| Compound | Space group | Theory | Result |
|---|---|---|---|
| HgIn2SnAs4 | I-42m | r2SCAN+rVV10 | calculated density 6.27 g/cm³; signed distance to the hull of all other phases (positive above) 12 meV per atom; crystal binding energy relative to isolated atoms 2.91 eV per atom; Fermi-level density of states 0.00 per eV per atom |
| ThOs4B4 | P42/n | r²SCAN | calculated density 14.91 g/cm³; signed distance to the hull of all other phases (positive above) -47 meV per atom; crystal binding energy relative to isolated atoms 7.50 eV per atom; Fermi-level density of states 0.05 per eV per atom |
| SrMn3O4 | Cm | r2SCAN+U | calculated density 4.79 g/cm³; signed distance to the hull of all other phases (positive above) 31 meV per atom |
| rhombohedral Os5Mo2Th3 | R-3m, No. 166 | r²SCAN | calculated density 15.88 g/cm³; signed distance to the hull of all other phases (positive above) 52 meV per atom; crystal binding energy relative to isolated atoms 7.13 eV per atom; Fermi-level density of states 0.93 per eV per atom |
| YFeScCrN4 | C2/m | r²SCAN | calculated density 5.71 g/cm³; crystal binding energy relative to isolated atoms 5.67 eV per atom; Fermi-level density of states 0.171 per eV per atom |
| triclinic AlScSiO5 | P-1, No. 2 | r²SCAN | calculated density 3.63 g/cm³; signed distance to the hull of all other phases (positive above) 55 meV per atom; crystal binding energy relative to isolated atoms 6.66 eV per atom |
| AgTiO2 | R-3m | r2SCAN+U | calculated density 5.27 g/cm³; signed distance to the hull of all other phases (positive above) 289 meV per atom; Fermi-level density of states 0.33 per eV per atom |
| trigonal La4AsO2 | P3, No. 143 | r2SCAN+rVV10 | calculated density 6.51 g/cm³; signed distance to the hull of all other phases (positive above) 94 meV per atom; crystal binding energy relative to isolated atoms 5.89 eV per atom; Fermi-level density of states 0.42 per eV per atom |
| monoclinic MnMoSb2 | P2_1/m, No. 11 | r2SCAN+rVV10 | calculated density 8.17 g/cm³; signed distance to the hull of all other phases (positive above) 86 meV per atom; crystal binding energy relative to isolated atoms 3.81 eV per atom; Fermi-level density of states 0.23 per eV per atom |
| hexagonal Hg2Y | P6/mmm, No. 191 | r²SCAN | calculated density 11.38 g/cm³; signed distance to the hull of all other phases (positive above) 8 meV per atom; crystal binding energy relative to isolated atoms 2.18 eV per atom; Fermi-level density of states 0.52 per eV per atom |
| monoclinic NiNb3Si2 | P2_1/m, No. 11 | r²SCAN | calculated density 7.26 g/cm³; signed distance to the hull of all other phases (positive above) 67 meV per atom; crystal binding energy relative to isolated atoms 6.19 eV per atom; Fermi-level density of states 0.46 per eV per atom |
| tetragonal Ti3Mn2N5 | P4/mmm, No. 123 | r2SCAN+U | calculated density 5.56 g/cm³; signed distance to the hull of all other phases (positive above) 14 meV per atom; Fermi-level density of states 0.34 per eV per atom |
| monoclinic ordered In0.25Al0.75N | P2_1, No. 4 | r²SCAN | calculated density 4.54 g/cm³; signed distance to the hull of all other phases (positive above) 19 meV per atom; crystal binding energy relative to isolated atoms 5.27 eV per atom |
| ZnRu2O5 | Pmn21 | r²SCAN | calculated density 6.69 g/cm³; signed distance to the hull of all other phases (positive above) 23 meV per atom; crystal binding energy relative to isolated atoms 4.81 eV per atom; Fermi-level density of states 0.29 per eV per atom |
| orthorhombic ZrCu2O3 | Pnna, No. 52 | r²SCAN | calculated density 6.14 g/cm³; signed distance to the hull of all other phases (positive above) 137 meV per atom; crystal binding energy relative to isolated atoms 5.66 eV per atom |
| trigonal La2GeBr2 | P-3m1, No. 164 | r2SCAN+D4 | calculated density 5.00 g/cm³ |
| orthorhombic OsRe4C | Pmm2, No. 25 | r²SCAN | calculated density 20.15 g/cm³; signed distance to the hull of all other phases (positive above) 23 meV per atom; crystal binding energy relative to isolated atoms 7.71 eV per atom; Fermi-level density of states 0.52 per eV per atom |
| triclinic Mo2SnBa2N4 | P-1, No. 2 | r²SCAN | calculated density 5.61 g/cm³; signed distance to the hull of all other phases (positive above) 113 meV per atom; crystal binding energy relative to isolated atoms 4.91 eV per atom; Fermi-level density of states 0.27 per eV per atom |
| monoclinic MnMg3Cu3O8 | C2/m, No. 12 | r2SCAN+rVV10 | calculated density 4.97 g/cm³; signed distance to the hull of all other phases (positive above) 68 meV per atom; crystal binding energy relative to isolated atoms 4.85 eV per atom |
| orthorhombic CuHf2Si3 | Cmcm, No. 63 | r²SCAN | calculated density 8.98 g/cm³; signed distance to the hull of all other phases (positive above) 7 meV per atom; crystal binding energy relative to isolated atoms 5.71 eV per atom; Fermi-level density of states 0.22 per eV per atom |
| hexagonal AlGe5Bi2 | P6_3/mmc, No. 194 | r2SCAN+rVV10 | calculated density 6.08 g/cm³; signed distance to the hull of all other phases (positive above) 240 meV per atom; crystal binding energy relative to isolated atoms 3.40 eV per atom; Fermi-level density of states 0.38 per eV per atom |
| monoclinic Ni3SrO6 | C2/m, No. 12 | r2SCAN+U | calculated density 4.95 g/cm³; signed distance to the hull of all other phases (positive above) 31 meV per atom |
| six-layer hexagonal RuBaO3 | - | r²SCAN | calculated density 7.07 g/cm³; signed distance to the hull of all other phases (positive above) -27 meV per atom; crystal binding energy relative to isolated atoms 5.40 eV per atom; Fermi-level density of states 0.24 per eV per atom |
| Ti3VN5 | Cm | GGA-PBEsol | calculated density 5.02 g/cm³; signed distance to the hull of all other phases (positive above) 88 meV per atom; Fermi-level density of states 0.34 per eV per atom |
| monoclinic NbCo2Te6 | C2/m, No. 12 | r2SCAN+rVV10 | calculated density 7.20 g/cm³; signed distance to the hull of all other phases (positive above) 46 meV per atom; crystal binding energy relative to isolated atoms 3.80 eV per atom; Fermi-level density of states 0.26 per eV per atom |
| orthorhombic SrLiP | Pnma, No. 62 | r²SCAN | calculated density 3.20 g/cm³; signed distance to the hull of all other phases (positive above) 6 meV per atom; crystal binding energy relative to isolated atoms 3.40 eV per atom |
| Pt3Se2 | P-62m | r2SCAN+rVV10 | calculated density 13.17 g/cm³; signed distance to the hull of all other phases (positive above) 265 meV per atom; crystal binding energy relative to isolated atoms 4.82 eV per atom; Fermi-level density of states 0.44 per eV per atom |
| tetragonal Pd3Mn2Li | I4_1/amd, No. 141 | r²SCAN | calculated density 8.28 g/cm³; signed distance to the hull of all other phases (positive above) 87 meV per atom; crystal binding energy relative to isolated atoms 3.81 eV per atom; Fermi-level density of states 0.37 per eV per atom |
| triclinic AgBa2C | P1, No. 1 | r²SCAN | calculated density 4.88 g/cm³; signed distance to the hull of all other phases (positive above) 13 meV per atom; crystal binding energy relative to isolated atoms 3.82 eV per atom; Fermi-level density of states 0.51 per eV per atom |
| monoclinic HfGa2O3 | C2/m, No. 12 | r²SCAN | calculated density 5.64 g/cm³; signed distance to the hull of all other phases (positive above) 344 meV per atom; crystal binding energy relative to isolated atoms 5.57 eV per atom |
| K2LiAsF6 | Pmmn | r²SCAN | calculated density 3.16 g/cm³; crystal binding energy relative to isolated atoms 3.87 eV per atom |
| trigonal SiSb4 | P-3m1, No. 164 | r2SCAN+rVV10 | calculated density 5.94 g/cm³; signed distance to the hull of all other phases (positive above) 61 meV per atom; crystal binding energy relative to isolated atoms 3.14 eV per atom; Fermi-level density of states 0.18 per eV per atom |